Calculated properties

Compound; Space group; System; Theory; Remark; Result
SrCaMgPAs; Cmc2₁; neutral vacancy on the Ca sublattice (VCa), 60 atoms per supercell, pure elements as reference; DFT-HSE06; doubtful: it includes the strain energy of another functional's geometry; defect formation energy 4.9 eV
Ti₃Ru₈Al₅; I4mm; neutral vacancy on the Ru sublattice (VRu) (site 1 of 4), 32-atom supercell; optPBE-vdW; -; DOS within ~0.4 eV of E_F 0.636 states/eV per atom
(11-20)-oriented Sr₂TeBr₂ surface; P-3m1; film 9.5 angstroms in thickness; DFT-HSE06; -; computed E_g 3.6 eV
WMoS₄; P-6m2; neutral H interstitial (Hᵢ), 24 atoms per supercell, pure elements as reference; r2SCAN+D3(BJ); -; defect formation energy 1.7 eV
NbTi₂Sn₂S₁₀; C2/m; 2D slab, 1L; HSE06+D3(BJ); -; computed E_g 0.0 eV
Al₃Ga₃P₅As; P1; -; DFT-r2SCAN; -; electron effective mass 0.44 mₑ
Ba₄CaMg₃Ge₄; Pm; -; DFT-r2SCAN; -; mean atomic volume 30 A^3/atom
Mo₃Se₃I; R-3; neutral Mo interstitial (Moᵢ), 28-atom supercell; DFT-r2SCAN; -; largest displacement of a host atom 0.266 Å
DyNi₄Cd; F-43m; -; DFT-HSE06; not the ground state; "DOS within ~0.4 eV of E_F 0.836 states/eV per atom; spin polarization P close to the Fermi level -71.88 %; highest spin magnetic moment among all atomic sites 4.562 μB"
B1 gallium nitride; -; Fe substitutional on Ga (FeGa), sublattice concentration 1/27; DFT-PBEsol; -; "lattice parameter a 4.215 Å; average bond length at the dopant site (6 nearest neighbors) 2.045 Å; relative change in volume per atom -0.288 %"
ZrTi7Se8; Cm; -; GFN1-xTB (tight binding); -; DOS within ~0.4 eV of E_F 3.153 states/eV per atom
TiPd₂; I4/mmm; -; LAK; -; DOS within ~0.4 eV of E_F 0.569 states/eV per atom
Sc3GaO6; R-3; Sn substituting for Ga (site 1 of 2), 1 in 4; DFT-r2SCAN; -; "lattice parameter a 8.797 Å; c 10.41 Å; average bond length at the dopant site (6 nearest neighbors) 2.037 Å; relative change in volume per atom 2.326 %"
Mg₃Y₃CuZnAl; P-6; neutral Al-on-Mg antisite defect (AlMg), 27 atoms per supercell, pure elements as reference; MACE-MPA-0 (machine-learned potential); doubtful: it relaxed to a cell whose proportions differ from the given one's by over 8%; defect formation energy -0.6 eV
magnesium boron nitride; P4/mmm; -; DFT-HSE06; -; "computed widest band gap in the vicinity of the Fermi level 1.190 eV; computed ε(lowest unoccupied) − ε(highest occupied) 1.190 eV"
HfFeCoGa; F-43m; Zn substitutional on Ga (ZnGa), sublattice concentration 1/8; PET-MAD-S 1.6 (machine-learned potential); -; substitution energy 0.9 eV
HfPd₉Sn₂; P4/mmm; -; DFT-HSE06; -; DOS within ~0.4 eV of E_F 0.166 states/eV per atom
InGaSeTe; -; 2D slab; DFT-r2SCAN; -; "lattice parameter a 4.053 Å; thickness excluding van der Waals radii 5.175 Å"
Ag2Sn; -; (100) film, about 7 Å thick, with Bi for the outermost Sn; N12; -; computed E_g 0.0 eV
InAlAsSb; R3m; -; DFT-PBEsol; -; mean atomic volume 29 A^3/atom
GST124; -; 2D slab; DFT-r2SCAN; doubtful; conduction band minimum below the vacuum level 4.7 eV
Ba₂NbO₄; I4/mmm; -; DFT-r2SCAN; -; ΔH_f -3.1 eV per atom
InCuFe₂Se₄; I-42m; neutral vacancy on the Fe sublattice (VFe), 32-atom supercell; HSE03; -; "computed widest band gap in the vicinity of the Fermi level 1.102 eV; computed ε(lowest unoccupied) − ε(highest occupied) 1.102 eV; total spin magnetic moment of the cell 6 μB; highest spin magnetic moment among all atomic sites 3.837 μB"
1T-titanium disulfide; -; C substitutional on S (CS), sublattice concentration 1/18; GFN1-xTB (tight binding); doubtful: it relaxed to a cell whose proportions differ from the given one's by over 8%; computed ε(lowest unoccupied) − ε(highest occupied) 0.000 eV
(010)-oriented MnFe₄PtNi₂ surface; Cm; film 6.8 angstroms in thickness; DFT-r2SCAN; doubtful: it includes the strain energy of another functional's geometry; surface energy γ 2.1 J/m2
PtTiNb₂S₈; P3m1; neutral Pt-on-S antisite defect (PtS) (site 2 of 8), 36 atoms per supercell, pure elements as reference; DFT-r2SCAN; doubtful: it includes the strain energy of another functional's geometry; defect formation energy 2.2 eV
YPd2Si2; I4/mmm; (100) surface, 6.1 Å film; DFT-r2SCAN; -; work function 4.3 eV
(11-20)-oriented Al₂AsSb surface; P3m1; film 8.3 angstroms in thickness; vdW-DF3-opt1; doubtful: it includes the strain energy of another functional's geometry; surface energy γ 0.6 J/m2
RhTeBr; C2/m; 2D slab, 1L; PET-OMAD-S+D3(BJ) (machine-learned potential); -; energy of cleavage 0.7 J/m2
RuAsO₄; I4₁md; H substitutional on O (HO) (next to 2 As and 1 Ru), sublattice concentration 1/16; DFT-r2SCAN; -; substitution energy 2.8 eV
Ba₂PbF₆; Immm; -; DFT-HSE06; -; computed E_g 6.3 eV
Pd₂P; Fm-3m; -; DFT-HSE06; -; computed E_g 0.0 eV